compound & symmetry & method & CBM effective mass [m_e] \\
\hline
RbMgAuSe2 & P2/c & TASK & 0.44 \\